{"compound": "Rh₃Ni₂CuAl₆", "space_group": "C2/m, no. 12", "system": "Ru substitutional on Rh (RuRh) (site 1 of 2), substituted fraction x = 1/9", "method": "HSE06", "substitution energy [eV]": 0.50}
{"compound": "Y₂C₃N₆", "space_group": "C2/m, no. 12", "method": "PET-OMAD-S (machine-learned potential)", "E_f [eV per atom]": -0.88}
{"compound": "In₈SeS₇", "space_group": "R3m, no. 160", "method": "rev-vdW-DF2", "V/N [A^3/atom]": 27.2}
{"compound": "Cd₄ZnS₅", "space_group": "Imm2, no. 44", "method": "Stillinger-Weber (force field)", "VRH shear modulus G [GPa]": 37.12, "E_VRH [GPa]": 93.11, "ν (Hill average)": 0.254, "aggregate compressional wave velocity V_P [km s⁻¹]": 4.883, "v_t (polycrystal) [km s⁻¹]": 2.804, "elastic-constant Debye temperature T_D [K]": 322.6}
{"compound": "Ag2CdSiS3Te", "space_group": "Cm", "system": "(010) surface, 7.9 Å film", "method": "PBEsol", "surface energy γ [J m-2]": 0.34}
{"compound": "α′-Ga₂S₃", "space_group": "Cc, no. 9", "system": "Bi substitutional on S (BiS) (site 2 of 3), substituted fraction x = 1/18", "method": "TM", "remark": "doubtful: it includes the strain energy of another functional's geometry", "substitution energy [eV]": 2.33}
{"compound": "LiO (001) surface", "space_group": "Pnma, no. 62", "system": "film thickness 6.2 Å", "method": "HSE06", "CBM depth below vacuum [eV]": 0.96}
{"compound": "LuRe2", "space_group": "P63/mmc", "system": "(10-10) surface, 13.8 Å film", "method": "PBEsol", "surface energy γ [J m-2]": 2.57}
{"compound": "CsMnBr₃", "space_group": "P6₃/mmc, no. 194", "system": "neutral Cs vacancy (VCs), 30-atom simulation cell", "method": "WC", "remark": "not the ground state", "total spin moment m_s of the cell [μB]": 29, "highest spin moment of any atom [μB]": 4.382}
{"compound": "CeMnSi", "space_group": "P4/nmm, no. 129", "system": "Ge substitutional on Si (GeSi), substituted fraction x = 1/8", "method": "PBEsol", "density of electronic states g(E) within roughly 0.4 eV on either side of the Fermi level [states/eV per atom]": 1.998}
{"compound": "VO2", "space_group": "P-1", "system": "(010) surface, 5.0 Å film", "method": "r²SCAN", "mean NN distance [angstrom]": 1.738, "film thickness t from the outermost nuclear positions [angstrom]": 3.816, "shortest interatomic distance [angstrom]": 1.663}
{"compound": "Nb₁₀Ga₆C", "space_group": "P3̄1m, no. 162", "system": "vanadium substitutional on Nb (site 1 of 3), substituted fraction x = 1/30", "method": "r²SCAN", "density of electronic states g(E) within roughly 0.4 eV on either side of the Fermi level [states/eV per atom]": 0.533}
{"compound": "AgCd₂GaS₂Se₂", "space_group": "Cm, no. 8", "system": "Te substitutional on Se (TeSe) (next to 3 Cd and 1 Ga), substituted fraction x = 1/8", "method": "HSE06", "calculated largest energy gap near the Fermi level [eV]": 0.877, "calculated energy gap between occupied and unoccupied states [eV]": 0.877}
{"compound": "Sc₂Pd₂Pt₂Zn₃", "space_group": "Cm, no. 8", "method": "vdW-DF2", "density of electronic states g(E) within roughly 0.4 eV on either side of the Fermi level [states/eV per atom]": 0.356}
{"compound": "Au7CuAl2", "space_group": "I4/mmm", "system": "neutral Cu-on-Al antisite, 30-atom cell", "method": "r2SCAN+D3(BJ)", "density of electronic states g(E) within roughly 0.4 eV on either side of the Fermi level [states/eV per atom]": 0.299}
{"compound": "Ni₅Cu₃", "space_group": "R3̄m, no. 166", "system": "neutral Ni vacancy (VNi) (site 2 of 3), 32-atom simulation cell", "method": "PBEsol", "density of electronic states g(E) within roughly 0.4 eV on either side of the Fermi level [states/eV per atom]": 1.337, "spin polarization around the Fermi energy [%]": -36.07, "total spin moment m_s of the cell [μB]": 7.331, "highest spin moment of any atom [μB]": 0.443}
{"compound": "YAgS₂ (100) surface", "space_group": "C2, no. 5", "system": "film thickness 10.0 Å", "method": "HSE06", "surface energy γ [J m-2]": 0.51}
{"compound": "TiMo₅PtAl", "space_group": "Pmm2, no. 25", "system": "neutral antisite Al on the Ti sublattice (AlTi), 32-atom simulation cell", "method": "SOGGA", "density of electronic states g(E) within roughly 0.4 eV on either side of the Fermi level [states/eV per atom]": 0.879}
{"compound": "CdSbP", "space_group": "C2, no. 5", "method": "r2SCAN+SOC", "remark": "doubtful", "direction-averaged hole mass m_h (harmonic mean) [m_e]": 0.203}
{"compound": "ScAl₅N₆", "space_group": "P4̄m2, no. 115", "system": "neutral N vacancy (VN) (site 2 of 3), 48-atom simulation cell", "method": "r²SCAN", "remark": "doubtful: the moment doesn't fit the electron count, so bands are partly filled on this k-mesh", "total spin moment m_s of the cell [μB]": 0.556, "highest spin moment of any atom [μB]": 0.051}
{"compound": "HfTe", "system": "(11-20) film, about 7 Å thick", "method": "r²SCAN", "remark": "doubtful: the gap is so narrow that the bands may be crossed or inverted", "calculated bandgap [eV]": 0.13}
{"compound": "La₈Ag₂Al (110) surface", "space_group": "C2/m, no. 12", "system": "film thickness 9.8 Å", "method": "optB86b-vdW", "work function Φ [eV]": 2.94}
{"compound": "SiTeI", "space_group": "C2/m, no. 12", "system": "Se substitutional on Te (SeTe), with 5.56% selenium", "method": "LDA", "calculated largest energy gap near the Fermi level [eV]": 0.841, "calculated energy gap between occupied and unoccupied states [eV]": 0.841}
{"compound": "Ni₂AuCu", "space_group": "I4̄m2, no. 119", "method": "HSE06", "net spin moment [μB/atom]": 0.41}